Computed values

At the the RPA on formation and cohesion (on PBEsol's orbitals) level, Heusler InZrAu₂ (Fm-3m) shows a RPA cohesive energy of 4.21 eV per atom.
At the the RPA on formation and cohesion (on PBEsol's orbitals) level, Zr5Si3 (I4/mcm) shows a RPA cohesive energy of 6.19 eV per atom.
At the the RPA on formation and cohesion (on PBEsol's orbitals) level, Li2CoSi3 (P63/mmc) shows a RPA cohesive energy of 3.65 eV per atom.
According to the RPA on formation and cohesion (on PBEsol's orbitals), VZn₂N₃ (Cmc2₁) has a RPA cohesive energy of 3.99 eV per atom and an E_f (RPA) of -0.39 eV per atom.